Simulation summary

hexagonal SiC (carborundum) (space group P63mc, No. 186), Ta substituting for Si at the C-core basal-plane 90° Shockley partial, 4H polytype, Burgers vector 1/3⟨1-100⟩, line along ⟨11-20⟩, glide plane (0001), core structure: glide set, with the single-period reconstruction, one defect per 12.3 Å of line; r2SCAN (remark: not checked against measurements); transition level above the bulk valence band (+1/0, at the core) 0.97 eV; transition level above the bulk valence band (0/-1, at the core) 1.37 eV; transition level above the bulk valence band (+1/0, in the bulk) 2.18 eV
cubic C (carbon) (space group Fd-3m, No. 227), O_C at a Lomer edge dislocation, Burgers vector 1/2⟨110⟩, line along ⟨110⟩, glide plane (001), core structure: 5/7 ring, one defect per 10.1 Å of line; HSE06 on r²SCAN geometries (remark: not checked against measurements; the crystal between the cell's cores is strongly sheared); transition level above the bulk valence band (+2/+1, in the bulk) 0.30 eV; transition level above the bulk valence band (+1/0, in the bulk) 2.06 eV; transition level above the bulk valence band (0/-1, in the bulk) 4.11 eV; transition level above the bulk valence band (-1/-2, in the bulk) 5.13 eV
hexagonal ZnO (zinc monoxide) (space group P63mc, No. 186), O monovacancy at a mixed-type threading dislocation (b = a + c), slip vector 1/3⟨11-23⟩, slip plane (1-100), line sense [0001], minimum-energy core found, single defect in a cell 10.4 Å long along the line; r2SCAN (remark: not checked against measurements); transition level above the bulk valence band (+2/0, in the bulk) 0.70 eV
cubic InP (indium monophosphide) (space group F-43m, No. 216), P-site C at the 90° In-core Shockley partial, Burgers vector 1/6⟨112⟩, line along ⟨110⟩, glide plane (111), core structure: glide set, with the double-period reconstruction, one defect per 16.7 Å of line; r2SCAN (remark: not checked against measurements; includes the potential of a charged line, which depends on the cell); transition level above the bulk valence band (+1/-1, at the core) 0.92 eV